We ran OFR2 on hexagonal TiCr2AlC2 (chromium titanium aluminium carbide) (P6_3/mmc) (at 20 GPa) and found that its D(E) averaged from about 0.4 eV below to about 0.4 eV above EF is 0.586 states/eV per atom, its electron spin polarization in an energy window around EF is 16.08 % and its largest atomic spin magnetic moment is 0.629 Bohr magnetons. We ran PBEsol on orthorhombic ScNiNO (Pmmm) and found that its D(E) averaged from about 0.4 eV below to about 0.4 eV above EF is 0.341 states/eV per atom and its largest atomic spin magnetic moment is 1.110 Bohr magnetons. When monoclinic Au8Sn3 (C2/m) is calculated with MS0, the D(E) averaged from about 0.4 eV below to about 0.4 eV above EF is 0.322 states/eV per atom. When orthorhombic Co5CuTi6 (Cmmm) is calculated with PBEsol, the D(E) averaged from about 0.4 eV below to about 0.4 eV above EF is 1.124 states/eV per atom, the electron spin polarization in an energy window around EF is 10.43 %, the G_VRH is 47.64 GPa, the polycrystalline Young's modulus (Hill) is 131.0 GPa, the largest atomic spin magnetic moment is 0.747 Bohr magnetons and the polycrystalline Poisson's ratio ν (Hill average) is 0.375. We ran mBEEF on SiSeS (P4/mbm) and found that its D(E) averaged from about 0.4 eV below to about 0.4 eV above EF is 0.162 states/eV per atom. We ran r2SCAN on orthorhombic IrCr2SbO8 (Cmmm) (uniaxial strain ∥ [001]: -1.5%) (remark: doubtful) and found that its D(E) averaged from about 0.4 eV below to about 0.4 eV above EF is 0.211 states/eV per atom, its electron spin polarization in an energy window around EF is 85.96 %, its largest atomic spin magnetic moment is 2.633 Bohr magnetons, its energy relative to the unstrained structure is 3.139 meV atom⁻¹ and its longitudinal stress in uniaxial tension (+) or compression (−) is -6.180 GPa. When orthorhombic Mg2NiSe4 (Imma) is calculated with SCAN, the D(E) averaged from about 0.4 eV below to about 0.4 eV above EF is 0.475 states/eV per atom. When hexagonal Hf6SnBi2 (P-62m) (ordered, space group P-62m, 50% unlike pairs) is calculated with rMS-RPBEl, the D(E) averaged from about 0.4 eV below to about 0.4 eV above EF is 0.583 states/eV per atom. When monoclinic Ta5V3N6 (C2/m) is calculated with r²SCAN+SOC, the D(E) averaged from about 0.4 eV below to about 0.4 eV above EF is 0.415 states/eV per atom. We ran r2SCAN on orthorhombic Y3Pd4As4 (Immm) and found that its D(E) averaged from about 0.4 eV below to about 0.4 eV above EF is 0.351 states/eV per atom. We ran HSE06 on hexagonal Ti6RuTeSe (P-6) and found that its D(E) averaged from about 0.4 eV below to about 0.4 eV above EF is 0.650 states/eV per atom. We ran PBEsol on monoclinic Zr8Co2N (C2/m) (uniaxial strain ∥ [010]: +2.4%) (remark: doubtful: the average over energy may be far from the value at the Fermi level itself, and can even change the other way) and found that its D(E) averaged from about 0.4 eV below to about 0.4 eV above EF is 0.945 states/eV per atom. When monoclinic LaCe2Sn3Bi6 (C2/m) (uniaxial strain ∥ [010]: +1%) is calculated with r2SCAN, the D(E) averaged from about 0.4 eV below to about 0.4 eV above EF is 1.360 states/eV per atom, the energy relative to the unstrained structure is 0.420 meV atom⁻¹ and the longitudinal stress in uniaxial tension (+) or compression (−) is 0.454 GPa. We ran rev-vdW-DF2 on ZrMo2SnSe8 (P2/m) (at 1 GPa) and found that its D(E) averaged from about 0.4 eV below to about 0.4 eV above EF is 0.464 states/eV per atom. We ran r²SCAN+D3(BJ) on trigonal VPt2S2Se4 (P3m1) (spin polarization neglected) and found that its D(E) averaged from about 0.4 eV below to about 0.4 eV above EF is 0.385 states/eV per atom and its energy difference E − EFM (reference initialized as FM) is 329.7 meV per V atom. When orthorhombic ordered Mg6AgAl0.5Ga0.5 (Cmmm) (+0.5% (001) biaxial strain) is calculated with mBEEF, the D(E) averaged from about 0.4 eV below to about 0.4 eV above EF is 0.370 states/eV per atom. We ran r²SCAN+rVV10 on orthorhombic MnAl6 and found that its D(E) averaged from about 0.4 eV below to about 0.4 eV above EF is 0.311 states/eV per atom. When orthorhombic NbMoWReSe8 (Pmm2) (-0.75% (010) biaxial strain) is calculated with LDA, the D(E) averaged from about 0.4 eV below to about 0.4 eV above EF is 0.420 states/eV per atom. We ran AM05 on FeNi7B4 (Cmm2) (+1.5% shear strain between [001] and [010]) and found that its D(E) averaged from about 0.4 eV below to about 0.4 eV above EF is 0.707 states/eV per atom, its electron spin polarization in an energy window around EF is -11.00 % and its largest atomic spin magnetic moment is 1.615 Bohr magnetons. We ran PBEsol on monoclinic Cd5Al2 (C2/c) (at the lattice parameters of Ag5Al2) and found that its D(E) averaged from about 0.4 eV below to about 0.4 eV above EF is 0.344 states/eV per atom. When monoclinic PtAuAg10 (Cm) is calculated with r2SCAN, the D(E) averaged from about 0.4 eV below to about 0.4 eV above EF is 0.275 states/eV per atom. When Mn2B (Fddd) (+1.5% biaxial strain in the (100) plane) is calculated with PBEsol, the D(E) averaged from about 0.4 eV below to about 0.4 eV above EF is 1.036 states/eV per atom, the energy relative to the unstrained structure is 8.126 meV atom⁻¹ and the half-trace of the in-plane stress tensor (compression negative) is 9.851 GPa. We ran PBEsol on orthorhombic Ti6Nb3FeRu2 (Cmmm) and found that its D(E) averaged from about 0.4 eV below to about 0.4 eV above EF is 0.866 states/eV per atom. We ran HSE06 on URh2Ge2 (I4/mmm) (+2.4% uniaxial strain along [100], other dimensions held) and found that its D(E) averaged from about 0.4 eV below to about 0.4 eV above EF is 0.349 states/eV per atom and its largest atomic spin magnetic moment is 2.421 Bohr magnetons. We ran r2SCAN on monoclinic Ir8Ni3 (C2/m) (at 5 GPa) and found that its D(E) averaged from about 0.4 eV below to about 0.4 eV above EF is 1.126 states/eV per atom. When rhombohedral WMn3Te8 (R-3m) is calculated with rev-vdW-DF2, the D(E) averaged from about 0.4 eV below to about 0.4 eV above EF is 0.656 states/eV per atom, the electron spin polarization in an energy window around EF is -5.52 % and the largest atomic spin magnetic moment is 2.997 Bohr magnetons. We ran r2SCAN on monoclinic Cr3Ge5Se2Te6 (Cm) and found that its D(E) averaged from about 0.4 eV below to about 0.4 eV above EF is 0.278 states/eV per atom, its electron spin polarization in an energy window around EF is 92.52 % and its largest atomic spin magnetic moment is 3.535 Bohr magnetons. When TaTi3Si4C8 (R3m) (at 8 GPa) is calculated with r2SCAN, the D(E) averaged from about 0.4 eV below to about 0.4 eV above EF is 0.162 states/eV per atom. We ran LDA on orthorhombic AgFe2SbTe4 (Aem2) (+2.4% (001) biaxial strain) and found that its D(E) averaged from about 0.4 eV below to about 0.4 eV above EF is 0.870 states/eV per atom, its electron spin polarization in an energy window around EF is 6.84 % and its largest atomic spin magnetic moment is 2.476 Bohr magnetons. We ran r2SCAN on orthorhombic La4Sc4Ge4CN (Cmmm) (uniaxial strain ∥ [100]: +0.8%) and found that its D(E) averaged from about 0.4 eV below to about 0.4 eV above EF is 0.490 states/eV per atom, its energy relative to the unstrained structure is 0.773 meV atom⁻¹ and its longitudinal stress in uniaxial tension (+) or compression (−) is 1.425 GPa. We ran r2SCAN on cubic ordered V3Sn0.5Si0.25Ge0.25 (Fm-3) (at the lattice parameters of V12Mo2SiGe) and found that its D(E) averaged from about 0.4 eV below to about 0.4 eV above EF is 1.137 states/eV per atom. We ran r2SCAN on orthorhombic In3Al3PSb5 (Pmm2) (at the lattice parameters of In3Ga3PSb5) and found that its D(E) averaged from about 0.4 eV below to about 0.4 eV above EF is 0.382 states/eV per atom.